Compound & Symmetry & Case & Theory & Result \\
\hline
monoclinic ZrHfSe$_2$Te$_2$ & P2/m, no. 10 & ε_[100] = +3%, uniaxial & rVV10 & strain energy 2.728 meV per atom; axial stress under uniaxial loading (tensile positive) 0.941 GPa \\
zinc-blende SiGe & F$\bar{4}$3m, no. 216 & ε_[001] = -3.6%, uniaxial & HSE & mean atomic volume 21.0 A^3/atom \\
monoclinic NaGaCr$_2$O$_8$ & C2/m, no. 12 & biaxially strained by +3.6% in the (100) plane & HSE & calculated direct gap E$_g$,dir 3.723 eV; strain energy 10.31 meV per atom; direction-averaged in-plane stress σ$_{ip}$ (positive for tension) 3.323 GPa \\
rhombohedral InGaMgS$_4$ & R3m, no. 160 & - & SCAN+rVV10 & effective mass of electrons 0.22 m_0 \\